{"formula": "rhombohedral CaMgP₂Se₆", "sg": "R3", "case": "two-dimensional crystal, number of layers: 1", "xc": "rVV10", "ionization potential (IP) [eV]": 6.3}
{"formula": "orthorhombic ordered GaP₀.₂Sb₀.₈ (1 0 0) surface", "sg": "Imm2", "case": "8.5 Å thin film", "xc": "HLE17", "ionization potential (IP) [eV]": 5.8}
{"formula": "rhombohedral AcF₆Ga (11-20) surface", "sg": "R-3m", "case": "10.7 Å thin film", "xc": "r²SCAN", "ionization potential (IP) [eV]": 9.4}
{"formula": "BaCuSb", "sg": "P63/mmc", "case": "(11-20) surface, 9.1 Å film", "xc": "r²SCAN", "ionization potential (IP) [eV]": 3.4}
{"formula": "Mg2TaN3", "case": "(100) film, about 10 Å thick ({11-20} on the underlying hexagonal axes)", "xc": "LDA", "ionization potential (IP) [eV]": 5.1}
{"formula": "Sc3InN4", "sg": "I4/mmm", "case": "(100) surface, 4.5 Å film", "xc": "LDA", "ionization potential (IP) [eV]": 4.3}
{"formula": "rhombohedral Bi₂Se₂Te", "sg": "R3m", "case": "two-dimensional crystal, 2-layer slab", "xc": "HISS", "remark": "doubtful", "ionization potential (IP) [eV]": 5.4}
{"formula": "Ba3MgGe2", "sg": "Ibam", "case": "(010) surface, 7.7 Å film", "xc": "PBEsol", "ionization potential (IP) [eV]": 0.8}